DFT results

amorphous Ga-Zn-O with Ga:Zn = 1:5, Zn atom (bonded to 3 O; to 4 O without the defect; 3.60 Å from the defect) at an O vacancy (charge +2; the missing O was bonded to 1 Ga and 3 Zn; nearest metals Zn at 2.0 Å, Zn at 2.4 Å, Zn at 2.6 Å, Ga at 2.6 Å and Zn at 3.0 Å) by r2SCAN (remark: such values missed their lab check; a learned potential made the glass) → ⁶⁷Zn quadrupole coupling C_Q (eQV_zz/h) 48.4 MHz, EFG asymmetry parameter η 0.24
amorphous Ga-Zn-O with Ga:Zn = 1:2, Zn atom (bonded to 3 O at 1.89 to 1.96 Å), non-defective cell, melt-quench realization 6 by HSE06 on r2SCAN geometries (remark: such values missed their lab check; a learned potential made the glass) → ⁶⁷Zn quadrupole coupling C_Q (eQV_zz/h) 48.7 MHz
amorphous In-Zn oxide (In:Zn = 1:5), Zn atom (bonded to 4 O; 3.71 Å from the defect) at an O vacancy (charge +2; the missing O was bonded to 2 In and 2 Zn; nearest metals In at 2.2 Å, Zn at 2.2 Å, In at 2.4 Å, Zn at 2.5 Å and Zn at 3.2 Å) by LAK on r2SCAN geometries (remark: such values missed their lab check; a learned potential made the glass; the structure isn't a minimum in HSE06) → ⁶⁷Zn quadrupole coupling C_Q (eQV_zz/h) 24.1 MHz